Within CAM-B3LYP, N substituting for O (site 6 of 6) in Pb2HfTiO6 (P-1) (1 in 24) is found to have a theoretical maximum gap around the Fermi energy of 5.128 eV, a theoretical gap between the highest occupied and lowest unoccupied levels of 5.128 eV, a net spin magnetic moment per cell of 1 μ_B and a largest single-site spin moment (m_max) of 0.560 μ_B.
Within LDA, a (0 1 0) slab of ordered Sc₀.₄In₀.₄Ga₀.₂N (Immm) (film 9.1 angstroms in thickness) is found to have a theoretical minimum vertical band gap of 0.949 eV.
Within LDA, a F substitutional on O (F_O) in Cu₇O₁₂Sr (Im-3) (1-in-24 replacement) (remark: doubtful: it includes the strain energy of another functional's geometry) is found to have a substitutional energy of -1.76 eV.
A Cr substitutional on vanadium (Cr_V) (8-fold site) in SnV₇ (I4/mmm) (1-in-28 replacement) was studied in SCAN+rVV10, where its near-Fermi-level density of states (DOS, window half-width ≈ 0.4 eV) equals 1.090 states/eV per atom.
Within PBEsol, a Co substitutional on Ni (Co_Ni) in Li₂NiO₃ (C2/m) (1-in-12 replacement) is found to have a net spin magnetic moment per cell of 1 μ_B and a largest single-site spin moment (m_max) of 0.698 μ_B.
Within PBEsol, InPdPtZr (F-43m) is found to have an incompressibility of 170 GPa.
Within HSE06, a (1 1 0) slab of CoFe₅Pt₄ (Pmmm) (film 6.5 angstroms in thickness) (remark: doubtful: the run may have ended in a false, metastable or unconverged electronic or spin state) is found to have a magnetization M of 2.03 μB/atom.
A (10-10) slab of Bi₂SbTe (R-3m) (film 8.0 angstroms in thickness) was studied in r2SCAN (remark: doubtful), where its near-Fermi-level density of states (DOS, window half-width ≈ 0.2 eV) equals 0.443 states/eV per atom.